tetragonal Cu₂GeTe₄ [I4̄2m]; r2SCAN+rVV10; 3d-projected local density of states at the Fermi level per eV per copper atom: 0.33; 4s-projected local density of states at the Fermi level per eV per germanium atom: 0.023; 4p-projected local density of states at the Fermi level per eV per germanium atom: 0.080; 5s-projected local density of states at the Fermi level per eV per tellurium atom: 0.009; 5p-projected local density of states at the Fermi level per eV per tellurium atom: 0.75
CeAgCl5 [C2/c]; r2SCAN+rVV10; mean Bader charge on silver atoms: 0.66 e; mean Bader charge on cerium atoms: 2.20 e; mean Bader charge on chlorine atoms: -0.57 e
orthorhombic Al₄Au₃Ca₂Si₂ [Cmmm]; r²SCAN; modulus of rigidity (G): 40.7 GPa; Young modulus: 107 GPa; Poisson ratio: 0.31; D_calc: 6.45 g/cm^3; incompressibility K: 91.7 GPa; universal anisotropy factor AU: 0.55
orthorhombic UAgLiTe₃ [Cmcm]; r2SCAN+rVV10; electron occupation of the 4d subshell per silver atom: 9.8; centroid of the occupied Ag 4d PDOS (E_VBM = 0): -4.51 eV; electron occupation of the 6d subshell per uranium atom: 2.5; electron occupation of the 5f subshell per uranium atom: 3.0; centroid of the occupied U 5f PDOS (E_VBM = 0): -0.52 eV; electron occupation of the 5s subshell per tellurium atom: 1.7